ZrRhAs [F-43m], neutral Rh interstitial, 24-atom cell, from the pure elements
functional: r²SCAN
E_form: 2.27 eV

RhTe₆Cl₃ [#167], neutral tellurium vacancy (V_Te), 40-atom simulation cell, with respect to the elemental phases
functional: HSE06+D3(BJ)
remark: doubtful: it includes the strain energy of another functional's geometry
E_form: 1.60 eV

NbIr₇ [#225], neutral iridium vacancy (V_Ir) (next to 12 Ir), Ir-rich limit, 32-atom supercell
functional: r2SCAN+SOC
remark: doubtful
E_form: 1.89 eV

ordered RuGe₀.₅Sn₀.₅ [#123], neutral ruthenium vacancy (V_Ru), 32-atom simulation cell, with respect to the elemental phases
functional: r²SCAN
E_form: 0.80 eV

BeZnSeTe [#25], neutral tellurium vacancy (V_Te), 32-atom simulation cell, with respect to the elemental phases
functional: optPBE-vdW
remark: doubtful: it includes the strain energy of another functional's geometry
E_form: 2.21 eV

InGa₅AsSb₅ [#156], neutral antimony vacancy (V_Sb) (site 5 of 5), 36-atom simulation cell, with respect to the elemental phases
functional: HSE06
remark: doubtful: it includes the strain energy of another functional's geometry
E_form: 1.90 eV

Y₂Pt₄InGa₃ [#115], neutral antisite indium on the platinum sublattice (In_Pt) (site 2 of 3), 30-atom simulation cell, with respect to the elemental phases
functional: HSE06
remark: doubtful: it includes the strain energy of another functional's geometry
E_form: 2.07 eV

Ti₂Ir₃Pt₃ [#47], neutral antisite iridium on the platinum sublattice (Ir_Pt) (next to 6 Ir, 2 Pt and 4 Ti), 32-atom simulation cell, with respect to the elemental phases
functional: r2SCAN+SOC
remark: doubtful: it includes the strain energy of another functional's geometry
E_form: 0.01 eV

Hf₃C₂Sb [#194], neutral interstitial hafnium (Hfᵢ), 36-atom simulation cell, with respect to the elemental phases
functional: PET-OMat-S (machine-learned potential)
remark: doubtful: the cell, or its vacuum, may be too small for this result
E_form: 4.55 eV

FeNi₂InC [#123], neutral antisite indium on the iron sublattice (In_Fe), 30-atom simulation cell, with respect to the elemental phases
functional: HSE06
remark: not the ground state; doubtful: it includes the strain energy of another functional's geometry
E_form: 2.62 eV

neptunium disilicide [#15], neutral neptunium vacancy (V_Np), Si-rich limit, 24-atom supercell
functional: PBEsol
E_form: 2.35 eV

Ti₇Al₆ [#166], neutral titanium vacancy (V_Ti) (15-fold site), Al-rich limit, 52-atom supercell
functional: PBEsol
E_form: 3.07 eV

Co₂CuAl₂ [#166], neutral copper vacancy (V_Cu), 35-atom simulation cell, with respect to the elemental phases
functional: SOGGA11
remark: doubtful: it includes the strain energy of another functional's geometry
E_form: 1.20 eV

Ni2AgCuAl6 [P3m1], neutral Al vacancy (next to 1 Ag, 6 Al and 4 Ni), 40-atom cell, from the pure elements
functional: r²SCAN
E_form: 2.20 eV

Hf₃Ni₄Si₄ [#71], neutral nickel vacancy (V_Ni), 33-atom simulation cell, with respect to the elemental phases
functional: PET-OMat-S (machine-learned potential)
E_form: 1.82 eV

La₄YLuO₉ [#8], neutral lanthanum vacancy (V_La) (site 3 of 4), 30-atom simulation cell, with respect to the elemental phases
functional: PBEsol
remark: doubtful
E_form: 12.70 eV

ordered Sn₀.₄Si₀.₆ [#119], neutral silicon vacancy (V_Si) (site 3 of 3), Si-rich limit, 30-atom supercell
functional: SOGGA11
remark: doubtful: it includes the strain energy of another functional's geometry
E_form: 1.02 eV

In₃GaAl₃N₇ [#160], neutral indium vacancy (V_In) (site 3 of 3), 42-atom simulation cell, with respect to the elemental phases
functional: PBEsol
E_form: 5.91 eV

Bi₄Sb₂SeTe₈ [#156], neutral interstitial antimony (Sbᵢ), 45-atom simulation cell, with respect to the elemental phases
functional: OFR2
remark: doubtful: it includes the strain energy of another functional's geometry
E_form: 1.98 eV

Sc₅Sn₂Sb [#140], neutral scandium vacancy (V_Sc) (11-fold site), 32-atom simulation cell, with respect to the elemental phases
functional: BLYP
remark: doubtful: it includes the strain energy of another functional's geometry
E_form: 0.91 eV

Sc₂Ir₂O₇ [#227], neutral interstitial oxygen (Oᵢ), 44-atom simulation cell, with respect to the elemental phases
functional: r²SCAN
E_form: 1.24 eV

MgPt9Al2 [P4/mmm], neutral Mg-on-Pt antisite (site 2 of 4), 48-atom cell, from the pure elements
functional: HSE06
remark: doubtful: it includes the strain energy of another functional's geometry
E_form: -1.13 eV

Hf₃Co₇Ni₂ [#12], neutral hafnium vacancy (V_Hf) (20-fold site), 36-atom simulation cell, with respect to the elemental phases
functional: r²SCAN
E_form: 5.07 eV

Ag₂CdSiSeTe₃ [#8], neutral antisite tellurium on the selenium sublattice (Te_Se), 32-atom simulation cell, with respect to the elemental phases
functional: mBEEF
remark: doubtful: it includes the strain energy of another functional's geometry
E_form: 0.28 eV